Relaxed structures from a DFT study of a neutral S atom on Si's site in clean Si(001)-2×1, with its top layer of As

They can include metastable forms and reference structures, such as a clean host or a free molecule. Learned potentials proposed many of the starting structures, and made any amorphous part.

A slab (As16H32SSi207), relaxed in r2SCAN+rVV10 with the first 64 atoms held:
256
Lattice="15.3748 0 0 0 15.3748 0 0 0 32.5" pbc="T T F"
H 1.133 1.922 6
H 2.711 1.922 6
H 4.977 1.922 6
H 6.554 1.922 6
H 8.82 1.922 6
H 10.398 1.922 6
H 12.664 1.922 6
H 14.242 1.922 6
H 1.133 5.766 6
H 2.711 5.766 6
H 4.977 5.766 6
H 6.554 5.766 6
H 8.82 5.766 6
H 10.398 5.766 6
H 12.664 5.766 6
H 14.242 5.766 6
H 1.133 9.609 6
H 2.711 9.609 6
H 4.977 9.609 6
H 6.554 9.609 6
H 8.82 9.609 6
H 10.398 9.609 6
H 12.664 9.609 6
H 14.242 9.609 6
H 1.133 13.453 6
H 2.711 13.453 6
H 4.977 13.453 6
H 6.554 13.453 6
H 8.82 13.453 6
H 10.398 13.453 6
H 12.664 13.453 6
H 14.242 13.453 6
Si 0 1.922 6.968
Si 3.844 1.922 6.968
Si 7.687 1.922 6.968
Si 11.531 1.922 6.968
Si 0 5.766 6.968
Si 3.844 5.766 6.968
Si 7.687 5.766 6.968
Si 11.531 5.766 6.968
Si 0 9.609 6.968
Si 3.844 9.609 6.968
Si 7.687 9.609 6.968
Si 11.531 9.609 6.968
Si 0 13.453 6.968
Si 3.844 13.453 6.968
Si 7.687 13.453 6.968
Si 11.531 13.453 6.968
Si 0 0 8.327
Si 3.844 0 8.327
Si 7.687 0 8.327
Si 11.531 0 8.327
Si 0 3.844 8.327
Si 3.844 3.844 8.327
Si 7.687 3.844 8.327
Si 11.531 3.844 8.327
Si 0 7.687 8.327
Si 3.844 7.687 8.327
Si 7.687 7.687 8.327
Si 11.531 7.687 8.327
Si 0 11.531 8.327
Si 3.844 11.531 8.327
Si 7.687 11.531 8.327
Si 11.531 11.531 8.327
Si 1.921 0 9.681
Si 5.766 0 9.688
Si 9.61 0 9.68
Si 13.453 0.001 9.688
Si 1.922 3.844 9.68
Si 5.766 3.844 9.688
Si 9.609 3.844 9.68
Si 13.453 3.844 9.688
Si 1.922 7.688 9.68
Si 5.766 7.687 9.688
Si 9.609 7.687 9.68
Si 13.453 7.688 9.688
Si 1.921 11.532 9.681
Si 5.766 11.531 9.688
Si 9.61 11.531 9.68
Si 13.453 11.531 9.688
Si 1.921 1.922 11.036
Si 9.61 1.922 11.035
Si 1.921 5.766 11.035
Si 5.766 5.766 11.05
Si 9.61 5.766 11.034
Si 13.453 5.766 11.05
Si 1.921 9.609 11.036
Si 9.61 9.609 11.035
Si 1.918 13.453 11.038
Si 5.766 13.453 11.05
Si 9.61 13.453 11.034
Si 13.452 13.453 11.048
Si 5.766 1.922 11.05
Si 13.454 1.922 11.051
Si 5.766 9.609 11.05
Si 13.453 9.609 11.051
Si 0.009 1.922 12.404
Si 3.835 1.922 12.4
Si 7.698 1.922 12.401
Si 11.523 1.922 12.402
Si 0.008 5.765 12.402
Si 3.835 5.766 12.4
Si 7.698 5.765 12.4
Si 11.522 5.766 12.401
Si 0.009 9.609 12.404
Si 3.835 9.609 12.4
Si 7.698 9.609 12.401
Si 11.523 9.609 12.402
Si 0.002 13.453 12.404
Si 3.834 13.453 12.4
Si 7.698 13.453 12.4
Si 11.524 13.453 12.4
Si 0.009 0 13.764
Si 3.831 0 13.759
Si 7.705 -0.001 13.759
Si 11.519 0 13.76
Si 0.012 3.845 13.763
Si 3.829 3.844 13.759
Si 7.703 3.844 13.759
Si 11.518 3.844 13.761
Si 0.012 7.686 13.763
Si 3.829 7.687 13.759
Si 7.703 7.687 13.759
Si 11.518 7.687 13.761
Si 0.009 11.531 13.763
Si 3.83 11.531 13.759
Si 7.704 11.532 13.759
Si 11.519 11.532 13.76
Si 13.449 0.006 15.098
Si 1.922 3.844 15.148
Si 5.767 3.843 15.087
Si 9.61 3.844 15.149
Si 13.45 3.846 15.095
Si 1.921 7.687 15.148
Si 5.766 7.688 15.087
Si 9.61 7.687 15.149
Si 13.45 7.685 15.095
Si 1.921 11.536 15.144
Si 5.768 11.534 15.086
Si 9.613 11.534 15.148
Si 13.449 11.525 15.098
Si 1.921 15.371 15.145
Si 5.768 15.373 15.087
Si 9.613 15.373 15.148
Si 5.767 1.92 16.431
Si 5.766 5.766 16.433
Si 13.447 5.766 16.447
Si 5.766 9.611 16.43
Si 13.443 9.601 16.449
Si 5.774 13.453 16.438
Si 13.458 13.453 16.437
Si 1.914 1.918 16.512
Si 9.613 1.92 16.517
Si 13.443 1.931 16.45
Si 1.921 5.766 16.521
Si 9.61 5.765 16.522
Si 1.913 9.614 16.511
Si 9.613 9.611 16.517
Si 1.936 13.453 16.522
Si 9.616 13.453 16.522
Si 3.881 1.908 17.819
Si 7.648 1.913 17.827
Si 15.328 1.925 17.84
Si 3.891 5.766 17.834
Si 7.643 5.765 17.835
Si 15.33 5.766 17.84
Si 3.88 9.624 17.818
Si 7.648 9.619 17.826
Si 15.328 9.606 17.839
Si 3.905 13.453 17.846
Si 7.651 13.453 17.841
Si 11.583 13.453 17.838
Si 15.343 13.453 17.829
Si 11.564 1.935 17.857
Si 11.567 5.765 17.851
Si 11.564 9.596 17.857
Si 3.928 0.005 19.203
Si 7.635 0.001 19.2
Si 11.607 0.001 19.197
Si 3.887 3.825 19.171
Si 7.621 3.832 19.18
Si 15.301 3.847 19.202
Si 11.566 3.86 19.233
Si 3.886 7.708 19.169
Si 7.62 7.699 19.179
Si 11.566 7.671 19.232
Si 15.3 7.685 19.201
Si 3.928 11.527 19.203
Si 7.635 11.53 19.199
Si 11.607 11.53 19.196
Si 15.328 11.534 19.188
Si 15.328 15.372 19.189
Si 1.938 0 20.42
Si 9.624 0.004 20.423
Si 1.917 3.841 20.42
Si 1.917 7.691 20.419
Si 1.937 11.532 20.42
Si 9.624 11.527 20.421
Si 9.567 3.852 20.471
Si 9.567 7.678 20.469
Si 5.749 3.79 20.634
Si 5.748 7.743 20.632
Si 5.788 0.012 20.699
Si 13.443 3.846 20.694
Si 13.443 7.685 20.693
Si 5.788 11.52 20.698
Si 13.475 11.536 20.671
Si 13.475 15.37 20.671
Si 1.948 1.92 21.724
Si 1.925 5.766 21.72
Si 1.947 9.611 21.724
Si 9.629 9.618 21.748
Si 1.943 13.453 21.725
Si 9.631 13.452 21.717
Si 9.629 1.912 21.751
Si 9.448 5.765 21.812
Si 5.731 5.767 21.904
Si 5.822 1.926 22.136
Si 13.487 1.909 22.082
Si 13.396 5.766 22.109
Si 5.819 9.606 22.134
Si 13.487 9.622 22.082
Si 5.789 13.453 22.092
Si 13.477 13.453 22.086
S 7.617 5.766 23.072
Si 0.203 1.92 23.249
Si 3.697 1.922 23.249
Si 11.406 1.892 23.244
Si 0.164 5.766 23.247
Si 3.703 5.766 23.224
Si 0.203 9.612 23.249
Si 3.696 9.61 23.249
Si 11.405 9.637 23.242
Si 0.198 13.453 23.25
Si 7.891 13.452 23.244
Si 11.381 13.452 23.241
Si 7.937 1.874 23.334
Si 11.262 5.762 23.317
Si 7.936 9.658 23.33
Si 3.69 13.453 23.25
As 0.667 0 24.678
As 3.22 0.001 24.677
As 0.667 3.846 24.671
As 11.01 3.758 24.727
As 3.224 3.851 24.663
As 0.667 7.685 24.672
As 3.223 7.681 24.664
As 11.008 7.77 24.723
As 0.666 11.532 24.678
As 3.219 11.531 24.677
As 10.927 11.548 24.679
As 8.372 11.589 24.697
As 8.372 15.314 24.698
As 10.926 15.356 24.68
As 8.564 3.523 24.965
As 8.561 8.001 24.955

A slab (As16H32SSi207), relaxed in r2SCAN+rVV10 with the first 64 atoms held:
256
Lattice="15.3748 0 0 0 15.3748 0 0 0 32.5" pbc="T T F"
H 1.133 1.922 6
H 2.711 1.922 6
H 4.977 1.922 6
H 6.554 1.922 6
H 8.82 1.922 6
H 10.398 1.922 6
H 12.664 1.922 6
H 14.242 1.922 6
H 1.133 5.766 6
H 2.711 5.766 6
H 4.977 5.766 6
H 6.554 5.766 6
H 8.82 5.766 6
H 10.398 5.766 6
H 12.664 5.766 6
H 14.242 5.766 6
H 1.133 9.609 6
H 2.711 9.609 6
H 4.977 9.609 6
H 6.554 9.609 6
H 8.82 9.609 6
H 10.398 9.609 6
H 12.664 9.609 6
H 14.242 9.609 6
H 1.133 13.453 6
H 2.711 13.453 6
H 4.977 13.453 6
H 6.554 13.453 6
H 8.82 13.453 6
H 10.398 13.453 6
H 12.664 13.453 6
H 14.242 13.453 6
Si 0 1.922 6.968
Si 3.844 1.922 6.968
Si 7.687 1.922 6.968
Si 11.531 1.922 6.968
Si 0 5.766 6.968
Si 3.844 5.766 6.968
Si 7.687 5.766 6.968
Si 11.531 5.766 6.968
Si 0 9.609 6.968
Si 3.844 9.609 6.968
Si 7.687 9.609 6.968
Si 11.531 9.609 6.968
Si 0 13.453 6.968
Si 3.844 13.453 6.968
Si 7.687 13.453 6.968
Si 11.531 13.453 6.968
Si 0 0 8.327
Si 3.844 0 8.327
Si 7.687 0 8.327
Si 11.531 0 8.327
Si 0 3.844 8.327
Si 3.844 3.844 8.327
Si 7.687 3.844 8.327
Si 11.531 3.844 8.327
Si 0 7.687 8.327
Si 3.844 7.687 8.327
Si 7.687 7.687 8.327
Si 11.531 7.687 8.327
Si 0 11.531 8.327
Si 3.844 11.531 8.327
Si 7.687 11.531 8.327
Si 11.531 11.531 8.327
Si 1.922 -0.001 9.681
Si 5.766 0 9.688
Si 9.609 0 9.679
Si 13.452 -0.001 9.688
Si 1.922 3.843 9.681
Si 5.766 3.843 9.688
Si 9.609 3.843 9.68
Si 13.453 3.843 9.689
Si 1.922 7.688 9.681
Si 5.766 7.688 9.688
Si 9.609 7.688 9.68
Si 13.453 7.688 9.689
Si 1.922 11.532 9.681
Si 5.766 11.531 9.688
Si 9.609 11.531 9.679
Si 13.452 11.532 9.688
Si 1.922 1.921 11.036
Si 5.769 1.921 11.049
Si 9.61 1.921 11.034
Si 1.921 5.766 11.036
Si 5.768 5.766 11.049
Si 9.61 5.766 11.033
Si 13.451 5.766 11.05
Si 1.922 9.611 11.036
Si 5.769 9.61 11.049
Si 9.61 9.61 11.034
Si 1.921 13.453 11.04
Si 9.608 13.453 11.033
Si 13.452 1.92 11.05
Si 13.452 9.611 11.05
Si 5.769 13.453 11.05
Si 13.446 13.453 11.051
Si 0.008 1.919 12.401
Si 3.839 1.92 12.399
Si 7.699 1.921 12.402
Si 11.521 1.92 12.402
Si 0.006 5.766 12.4
Si 3.837 5.766 12.399
Si 7.699 5.766 12.401
Si 11.52 5.766 12.402
Si 0.008 9.613 12.401
Si 3.839 9.611 12.399
Si 7.7 9.611 12.402
Si 11.521 9.611 12.402
Si 0.001 13.453 12.399
Si 3.84 13.453 12.402
Si 7.699 13.453 12.404
Si 11.514 13.453 12.405
Si 3.839 0 13.762
Si 7.708 0 13.763
Si 11.509 0.001 13.765
Si 0.007 3.842 13.757
Si 3.833 3.842 13.756
Si 7.707 3.843 13.759
Si 11.515 3.842 13.76
Si 0.007 7.689 13.757
Si 3.833 7.689 13.756
Si 7.707 7.688 13.759
Si 11.515 7.689 13.76
Si 0.007 11.535 13.761
Si 3.839 11.531 13.762
Si 7.708 11.531 13.763
Si 11.51 11.53 13.765
Si 0.007 15.371 13.761
Si 5.777 0 15.096
Si 13.443 0 15.093
Si 1.92 3.838 15.135
Si 5.771 3.841 15.086
Si 13.448 3.843 15.091
Si 1.92 7.693 15.135
Si 5.771 7.69 15.086
Si 13.448 7.688 15.091
Si 1.924 11.541 15.136
Si 5.777 11.532 15.096
Si 13.443 11.531 15.093
Si 1.924 15.364 15.136
Si 9.607 0.005 15.164
Si 9.611 3.843 15.153
Si 9.611 7.688 15.153
Si 9.607 11.527 15.165
Si 5.778 1.925 16.441
Si 13.43 1.923 16.44
Si 5.774 5.766 16.427
Si 13.441 5.766 16.437
Si 5.778 9.606 16.441
Si 13.431 9.608 16.441
Si 5.787 13.453 16.447
Si 13.453 13.453 16.439
Si 1.91 1.91 16.496
Si 9.606 1.931 16.54
Si 1.911 5.766 16.495
Si 9.621 5.766 16.521
Si 1.91 9.621 16.496
Si 9.606 9.6 16.54
Si 1.946 13.453 16.522
Si 9.618 13.453 16.532
Si 3.878 1.894 17.803
Si 15.322 1.909 17.814
Si 3.88 5.766 17.798
Si 7.652 5.766 17.83
Si 15.327 5.766 17.821
Si 3.878 9.637 17.803
Si 15.322 9.622 17.815
Si 15.347 13.453 17.819
Si 7.641 1.937 17.87
Si 11.565 1.938 17.868
Si 11.574 5.766 17.857
Si 7.641 9.594 17.87
Si 11.565 9.593 17.868
Si 3.917 13.453 17.853
Si 7.66 13.453 17.857
Si 11.582 13.453 17.852
Si 3.854 3.827 19.128
Si 3.855 7.705 19.128
Si 3.942 0.007 19.209
Si 7.654 0.007 19.216
Si 11.606 0.004 19.21
Si 15.281 3.83 19.161
Si 7.653 3.88 19.23
Si 11.565 3.862 19.24
Si 7.653 7.651 19.23
Si 11.565 7.67 19.24
Si 15.282 7.701 19.161
Si 3.941 11.524 19.209
Si 7.654 11.524 19.216
Si 11.605 11.528 19.21
Si 15.33 11.538 19.179
Si 15.33 15.367 19.179
Si 1.889 3.815 20.375
Si 1.89 7.715 20.376
Si 1.942 11.537 20.408
Si 1.942 15.368 20.408
Si 9.632 0.016 20.459
Si 9.603 3.902 20.531
Si 9.604 7.629 20.531
Si 9.632 11.515 20.459
Si 5.694 3.813 20.586
Si 5.695 7.719 20.585
Si 5.808 0.037 20.706
Si 13.459 3.845 20.681
Si 13.459 7.686 20.681
Si 5.807 11.494 20.706
Si 13.485 11.538 20.67
Si 13.485 15.368 20.67
Si 1.809 5.765 21.617
Si 1.949 1.914 21.706
Si 1.949 9.617 21.707
Si 1.95 13.453 21.721
Si 9.633 13.453 21.741
Si 9.647 1.94 21.772
S 5.469 5.766 21.793
Si 9.648 9.592 21.772
Si 9.529 5.766 21.947
Si 13.497 1.91 22.071
Si 13.459 5.765 22.089
Si 13.498 9.622 22.071
Si 5.809 13.453 22.105
Si 13.48 13.453 22.087
Si 5.846 1.983 22.15
Si 5.846 9.548 22.151
Si 3.553 5.766 23.078
Si 0.214 1.92 23.239
Si 3.709 1.917 23.218
Si 0.17 5.766 23.231
Si 0.214 9.611 23.239
Si 3.709 9.613 23.219
Si 0.205 13.453 23.246
Si 3.702 13.453 23.243
Si 11.437 1.923 23.261
Si 11.42 5.766 23.299
Si 11.437 9.608 23.261
Si 7.902 13.453 23.28
Si 11.388 13.453 23.258
Si 7.958 1.999 23.359
Si 7.958 9.533 23.359
Si 7.9 5.765 23.629
As 0.72 3.854 24.643
As 3.288 3.881 24.587
As 0.719 7.678 24.643
As 3.288 7.65 24.587
As 0.683 0.004 24.67
As 3.235 0.009 24.666
As 8.382 0.002 24.707
As 10.936 -0.001 24.683
As 11.158 3.808 24.729
As 11.157 7.724 24.729
As 0.684 11.528 24.67
As 3.235 11.523 24.666
As 8.382 11.53 24.707
As 10.936 11.533 24.683
As 8.606 3.821 24.877
As 8.607 7.709 24.876

A slab (As16H32SSi207), relaxed in r2SCAN+rVV10 with the first 64 atoms held:
256
Lattice="15.3748 0 0 0 15.3748 0 0 0 32.5" pbc="T T F"
H 1.133 1.922 6
H 2.711 1.922 6
H 4.977 1.922 6
H 6.554 1.922 6
H 8.82 1.922 6
H 10.398 1.922 6
H 12.664 1.922 6
H 14.242 1.922 6
H 1.133 5.766 6
H 2.711 5.766 6
H 4.977 5.766 6
H 6.554 5.766 6
H 8.82 5.766 6
H 10.398 5.766 6
H 12.664 5.766 6
H 14.242 5.766 6
H 1.133 9.609 6
H 2.711 9.609 6
H 4.977 9.609 6
H 6.554 9.609 6
H 8.82 9.609 6
H 10.398 9.609 6
H 12.664 9.609 6
H 14.242 9.609 6
H 1.133 13.453 6
H 2.711 13.453 6
H 4.977 13.453 6
H 6.554 13.453 6
H 8.82 13.453 6
H 10.398 13.453 6
H 12.664 13.453 6
H 14.242 13.453 6
Si 0 1.922 6.968
Si 3.844 1.922 6.968
Si 7.687 1.922 6.968
Si 11.531 1.922 6.968
Si 0 5.766 6.968
Si 3.844 5.766 6.968
Si 7.687 5.766 6.968
Si 11.531 5.766 6.968
Si 0 9.609 6.968
Si 3.844 9.609 6.968
Si 7.687 9.609 6.968
Si 11.531 9.609 6.968
Si 0 13.453 6.968
Si 3.844 13.453 6.968
Si 7.687 13.453 6.968
Si 11.531 13.453 6.968
Si 0 0 8.327
Si 3.844 0 8.327
Si 7.687 0 8.327
Si 11.531 0 8.327
Si 0 3.844 8.327
Si 3.844 3.844 8.327
Si 7.687 3.844 8.327
Si 11.531 3.844 8.327
Si 0 7.687 8.327
Si 3.844 7.687 8.327
Si 7.687 7.687 8.327
Si 11.531 7.687 8.327
Si 0 11.531 8.327
Si 3.844 11.531 8.327
Si 7.687 11.531 8.327
Si 11.531 11.531 8.327
Si 1.922 0 9.679
Si 5.766 0 9.689
Si 9.609 0 9.68
Si 13.453 0 9.689
Si 1.922 3.844 9.68
Si 5.766 3.844 9.688
Si 9.609 3.844 9.68
Si 13.453 3.844 9.688
Si 1.922 7.687 9.68
Si 5.766 7.688 9.688
Si 9.609 7.687 9.68
Si 13.453 7.687 9.688
Si 1.922 11.531 9.679
Si 5.766 11.531 9.689
Si 9.609 11.531 9.68
Si 13.453 11.531 9.689
Si 1.922 1.922 11.034
Si 9.609 1.922 11.035
Si 1.922 5.766 11.035
Si 9.609 5.766 11.036
Si 1.922 9.609 11.034
Si 9.609 9.609 11.035
Si 1.922 13.453 11.031
Si 9.609 13.453 11.035
Si 5.766 1.922 11.051
Si 13.453 1.922 11.051
Si 5.765 5.766 11.05
Si 13.453 5.765 11.05
Si 5.766 9.609 11.051
Si 13.453 9.609 11.051
Si 5.766 13.453 11.051
Si 13.452 13.453 11.051
Si 0.01 1.922 12.401
Si 3.834 1.923 12.401
Si 7.697 1.923 12.402
Si 11.521 1.923 12.402
Si 0.009 5.765 12.401
Si 3.834 5.766 12.401
Si 7.696 5.766 12.402
Si 11.523 5.765 12.402
Si 0.009 9.608 12.401
Si 3.834 9.609 12.401
Si 7.697 9.608 12.402
Si 11.521 9.608 12.402
Si 0.01 13.452 12.398
Si 3.834 13.454 12.398
Si 7.697 13.453 12.403
Si 11.521 13.453 12.403
Si 0.014 -0.001 13.757
Si 3.83 0 13.758
Si 7.703 0.001 13.761
Si 11.516 0.001 13.761
Si 0.014 3.843 13.761
Si 3.83 3.844 13.761
Si 7.702 3.845 13.761
Si 11.517 3.845 13.762
Si 0.014 7.687 13.761
Si 3.83 7.688 13.761
Si 7.702 7.686 13.762
Si 11.516 7.686 13.761
Si 0.014 11.531 13.758
Si 3.83 11.532 13.757
Si 7.703 11.53 13.761
Si 11.516 11.53 13.761
Si 1.921 -0.001 15.144
Si 5.765 0.002 15.087
Si 13.454 0.001 15.086
Si 1.923 3.844 15.147
Si 5.766 3.843 15.089
Si 13.453 3.842 15.09
Si 1.921 7.687 15.147
Si 5.766 7.689 15.09
Si 9.609 7.686 15.15
Si 13.453 7.688 15.089
Si 1.923 11.532 15.144
Si 5.764 11.531 15.085
Si 13.454 11.529 15.086
Si 9.609 0.003 15.152
Si 9.609 3.845 15.15
Si 9.609 11.528 15.152
Si 5.767 1.922 16.437
Si 13.453 1.92 16.436
Si 5.765 5.766 16.434
Si 13.453 5.765 16.434
Si 5.765 9.611 16.436
Si 13.452 9.609 16.436
Si 5.763 13.453 16.429
Si 13.456 13.452 16.429
Si 1.922 1.92 16.515
Si 9.61 1.927 16.525
Si 1.922 5.765 16.518
Si 9.609 5.765 16.523
Si 1.922 9.61 16.515
Si 9.609 9.604 16.526
Si 1.922 13.453 16.517
Si 9.609 13.453 16.521
Si 3.886 1.919 17.829
Si 7.65 1.928 17.843
Si 11.569 1.927 17.841
Si 15.333 1.917 17.829
Si 3.89 5.766 17.832
Si 7.638 5.766 17.835
Si 11.581 5.765 17.835
Si 15.329 5.765 17.832
Si 3.885 9.613 17.829
Si 7.649 9.604 17.841
Si 11.568 9.603 17.842
Si 15.332 9.612 17.829
Si 3.89 13.453 17.831
Si 7.636 13.453 17.83
Si 11.583 13.452 17.83
Si 15.329 13.453 17.831
Si 3.907 0 19.19
Si 7.617 -0.001 19.19
Si 15.311 -0.001 19.191
Si 3.901 3.841 19.185
Si 15.317 3.84 19.184
Si 7.612 3.852 19.197
Si 11.609 3.852 19.196
Si 3.902 7.691 19.184
Si 7.609 7.68 19.195
Si 11.607 7.679 19.196
Si 15.317 7.689 19.185
Si 3.907 11.532 19.191
Si 7.616 11.532 19.19
Si 11.601 11.532 19.19
Si 15.312 11.531 19.19
Si 11.602 15.373 19.19
Si 9.612 3.684 20.35
Si 9.607 7.85 20.346
Si 1.922 3.84 20.414
Si 1.922 7.691 20.414
Si 1.922 11.533 20.415
Si 9.609 11.556 20.396
Si 1.921 15.373 20.415
Si 9.61 15.351 20.396
Si 5.754 3.834 20.666
Si 13.463 3.833 20.666
Si 5.756 7.697 20.666
Si 13.464 7.696 20.666
Si 5.762 11.537 20.675
Si 13.455 11.535 20.675
Si 5.763 15.37 20.675
Si 13.456 15.369 20.675
S 9.609 5.763 21.632
Si 1.921 1.919 21.716
Si 9.61 1.865 21.709
Si 1.922 5.765 21.71
Si 1.922 9.611 21.716
Si 9.609 9.666 21.708
Si 1.922 13.453 21.719
Si 9.609 13.453 21.713
Si 5.756 5.766 22.043
Si 13.462 5.764 22.043
Si 5.761 1.918 22.082
Si 13.457 1.917 22.082
Si 5.762 9.613 22.082
Si 13.458 9.613 22.082
Si 5.763 13.453 22.089
Si 13.455 13.452 22.089
Si 0.179 1.918 23.244
Si 3.664 1.919 23.245
Si 7.87 1.894 23.222
Si 11.348 1.895 23.224
Si 0.175 5.766 23.245
Si 3.669 5.765 23.245
Si 7.873 5.766 23.18
Si 11.346 5.761 23.18
Si 0.18 9.612 23.245
Si 3.665 9.612 23.244
Si 7.871 9.635 23.223
Si 11.348 9.635 23.221
Si 0.178 13.453 23.247
Si 3.666 13.452 23.247
Si 7.864 13.453 23.242
Si 11.355 13.452 23.242
As 8.346 3.867 24.582
As 10.872 3.865 24.584
As 8.346 7.663 24.582
As 10.872 7.662 24.58
As 0.645 0 24.674
As 3.198 0 24.674
As 0.643 3.843 24.669
As 3.199 3.843 24.671
As 0.645 7.688 24.671
As 3.2 7.688 24.669
As 0.646 11.531 24.674
As 3.199 11.531 24.674
As 8.333 11.533 24.672
As 10.885 11.531 24.672
As 8.333 15.373 24.672
As 10.885 15.372 24.672
